According to GW (G₀W₀@r2SCAN), an Au-on-Mn substitution ($\mathrm{Au_{Mn}}$) in HMnNiO$_3$ (#36) (site fraction 1/4) has a calculated largest spacing between adjacent energy levels near the Fermi level of 3.062 eV and a calculated E$_{LUMO}$ − E$_{HOMO}$ of 3.062 eV.
According to HSE06+D3(BJ), a sheet of VPtSe4 (C2/m) (1 layer) has a calculated band gap of 1.03 eV.
According to SevenNet-l3i5 (machine-learned potential), Al$_3$InAs$_2$Sb$_2$ (#35) has an arithmetic mean of the Voigt and Reuss shear moduli of 21.57 GPa, a Young's modulus E in the Hill approximation of 57.24 GPa, a Poisson's ratio ν$_H$ in the Hill approximation of 0.327 and a H$_V$ (empirical estimate) of 3.257 GPa.
According to r2SCAN, AgCo$_4$Nb$_3$ (#12) has a magnetic moment of 0.52 Bohr magnetons per atom.
At the HSE03 level, Ba$_2$SiSSe$_3$ (#11) shows a calculated largest spacing between adjacent energy levels near the Fermi level of 3.096 eV and a calculated E$_{LUMO}$ − E$_{HOMO}$ of 3.096 eV.
According to PBEsol, a Co-on-Ru substitution ($\mathrm{Co_{Ru}}$) (14-fold site) in Al$_2$RhRu$_2$Nb (#99) (site fraction 1/8) has an average DOS within approximately ±0.4 eV of the Fermi level of 0.556 states/eV per atom.
At the LDA level, a neutral Rh vacancy ($\mathrm{V_{Rh}}$) in Zn$_3$RhCa$_2$ (#166) (24-atom simulation cell, with respect to the elemental phases) (remark: doubtful: it includes the strain energy of another functional's geometry) shows a defect formation energy of 1.99 eV.
At the HSEsol level, a Fr$_2$Se(110) slab (#225) (thickness t = 8.9 Å) shows a calculated smallest valence-to-conduction band gap at the same k-point of 1.846 eV.
According to r2SCAN+rVV10, the (0001) surface of Co3PtNi3 (P63/m) (4.1 Å film) (remark: doubtful: it includes the strain energy of another functional's geometry) has a surface energy of 2.31 J/m2.
At the PBEsol level, a neutral Sb vacancy ($\mathrm{V_{Sb}}$) (site 1 of 5) in Ga$_6$PSb$_5$ (#6) (24-atom simulation cell, with respect to the elemental phases) shows a defect formation energy of 2.55 eV.
At the HSE06 level, a Cd-on-Zn substitution ($\mathrm{Cd_{Zn}}$) (4-fold site) in HfZn$_2$O$_4$ (#74) (site fraction 1/8) shows a calculated largest spacing between adjacent energy levels near the Fermi level of 3.737 eV and a calculated E$_{LUMO}$ − E$_{HOMO}$ of 3.737 eV.
According to r2SCAN, the (11-20) surface of HfNbWC3 (P3m1) (9.5 Å film) has a surface energy of 3.01 J/m2.
At the PBEsol level, the (100) surface of HfRuNiSi2 (I-4m2) (5.7 Å film) shows a surface energy of 2.55 J/m2.
At the HSE06 level, the neutral H interstitial ($\mathrm{H_{i}}$) in InPd$_{14}$Mg (#123) (32-atom host supercell) shows an average DOS within approximately ±0.4 eV of the Fermi level of 0.750 states/eV per atom.
According to HSE06, TaW3Se7Te (P3m1) has an average DOS within approximately ±0.4 eV of the Fermi level of 0.203 states/eV per atom.
At the PBEsol level, BaGe3TeSe3 (Cm) (remark: doubtful: the cell and its end members may not have kept one structure) shows an enthalpy of mixing ΔH$_{mix}$ from the Pm end members BaGe$_3$Se$_4$ and BaGe$_3$Te$_4$ of 35.27 meV per atom.
According to AM05, neutral Au on the La site ($\mathrm{Au_{La}}$) (7-fold site) in Ag$_3$Au$_2$La$_4$ (#164) (36-atom host supercell) has an average DOS within approximately ±0.4 eV of the Fermi level of 0.747 states/eV per atom.
According to HSE06, a neutral Se vacancy in Pb7S5Se2 (R-3m) (42-atom cell) has a calculated largest spacing between adjacent energy levels near the Fermi level of 0.651 eV and a calculated E$_{LUMO}$ − E$_{HOMO}$ of 0.651 eV.
At the PET-MAD-S 1.6 (machine-learned potential) level, ZrSc$_4$N$_4$ (#87) shows a minimum optical phonon frequency ω$_{min}$ at the Γ point (imaginary modes negative) of 211.4 cm^-1.
At the optB86b-vdW level, a neutral Hf vacancy (site 3 of 3) in MgHf3Pd4 (P4/mmm) (32-atom cell, from the pure elements) (remark: doubtful: it includes the strain energy of another functional's geometry) shows a defect formation energy of 1.59 eV.
According to PBEsol, a neutral B interstitial in CaMn2NAs (Cmcm) (30-atom cell) (remark: doubtful: the moment doesn't fit the electron count, so bands are partly filled on this k-mesh) has a net spin magnetization integrated over the cell of 2.437 Bohr magnetons and a maximum site-projected spin moment of 1.806 Bohr magnetons.
At the PBEsol level, a neutral Ir vacancy ($\mathrm{V_{Ir}}$) (next to 8 Ir and 4 Ni) in NiIr$_6$Ru (#123) (32-atom host supercell) shows an average DOS within approximately ±0.4 eV of the Fermi level of 1.117 states/eV per atom.
According to PBEsol, the (100) surface of MgZn2Se2Te (Imm2) (8.3 Å film) has a valence band maximum below the vacuum level of 5.73 eV.
According to SevenNet-l3i5 (machine-learned potential), ScAg3P2O8 (C2/m) has a ΔH$_f$ of -1.85 eV per atom.